Computed values

compound  space group  system  theory  result  experiment
hafnium cobalt germanide Hf2CoGe2  Cmmm, orthorhombic  nickel-for-cobalt substitution (Ni_Co), 1 of 6 replaced  PBEsol  density of states within about 0.4 eV of the Fermi level 0.465 states/eV per atom  -
magnesium silver indium sulfide MgAgInS3  Cm, monoclinic  -  r²SCAN  mean distance from S to its 4 nearest neighbours 2.496 Å  -
(11-20) chromium diboride surface  R-3m, rhombohedral  d_slab = 5.8 Å  r²SCAN  density of states within about 0.2 eV of the Fermi level 0.379 states/eV per atom; spin polarisation near the Fermi level 18.58 %; largest spin moment on one atom 1.649 μB  -
ordered Hf0.5Zr0.5V2  F-43m, cubic  neutral zirconium vacancy (Vac_Zr), 24-atom supercell, referenced to the pure elements  PBEsol  defect formation energy 3.9 eV  -
GeSiCSn  Pm, monoclinic  -  LDA  density of states within about 0.4 eV of the Fermi level 0.156 states/eV per atom  -
zinc selenide  R-3m, rhombohedral  -  rVV10  hole mass (harmonic mean over directions) 0.320 m_e  ZnSe (zincblende, F-43m): hole mass 0.6 m_e (300 K)
RbNa2Cu3P2  R-3m  neutral P interstitial, 32-atom cell, from the pure elements  SevenNet-l3i5 (machine-learned potential)  defect formation energy 1.2 eV  -
CoCu7Al2  Pm  -  EAM (force field)  volume 13 Å³ per atom  -